Computed values

Task: estimate the r2SCAN+rVV10 with HSE06 band edges result for F-43m BAs(110) on R-3 ZnPtF6(01-12).
Answer: VBO (BAs − ZnPtF6) 2.21 eV and CBO (BAs − ZnPtF6) -0.30 eV

Task: estimate the r2SCAN+rVV10 with dielectric-dependent hybrid r2SCAN band edges result for Fd-3m Ge(110) on F-43m SiGe(110) (remark: not checked against measurements).
Answer: VBO (Ge − SiGe) 0.42 eV and CBO (Ge − SiGe) 0.02 eV